Calculations on a substitutional chromium impurity at the silicon site in 4H-SiC (4H polytype, charge 0, spin 1, on the quasi-cubic site of Si, about C3v symmetry, nucleus: Si with 4 C at 1.88 to 1.89 Å, 3.07 Å from the atom with the most spin, mean of 9 alike) with DD-PBE0 on HSE06 geometries (remark: the isotropic part lacks core polarization) yield a ²⁹Si isotropic hf coupling (A$_{xx}$ + A$_{yy}$ + A$_{zz}$)/3 of -15.4 MHz and an anisotropic HF interaction constant b for ²⁹Si (defined by A∥ = a + 2b) of -1.13 MHz.
Calculations on aluminum at a substitutional site complexed with zinc at a substitutional site in diamond cubic Si (charge 0, spin 1/2, about Cs symmetry, nucleus: Si with 4 Si at 2.35 to 2.36 Å, 2.35 Å from the atom with the most spin, mean of 2 alike) with PBEsol on HSE06 geometries (remark: the cell is far too small for this state; the isotropic part lacks core polarization) yield a ²⁹Si isotropic hf coupling (A$_{xx}$ + A$_{yy}$ + A$_{zz}$)/3 of -1.65 MHz and an anisotropic HF interaction constant b for ²⁹Si (defined by A∥ = a + 2b) of -2.93 MHz.
With PBEsol on HSE06 geometries, we obtain for a substitutional germanium impurity at the silicon site complexed with an oxygen monovacancy in α-quartz SiO$_2$ in P3$_2$21, No. 154 (charge +1, spin 1/2, about C1 symmetry, nucleus: Si with 4 O at 1.61 to 1.62 Å, 3.11 Å from the atom with the most spin) (remark: this charge is never the stable one; the isotropic part lacks core polarization) a ²⁹Si isotropic hf coupling (A$_{xx}$ + A$_{yy}$ + A$_{zz}$)/3 of -32.4 MHz and an anisotropic HF interaction constant b for ²⁹Si (defined by A∥ = a + 2b) of -2.41 MHz.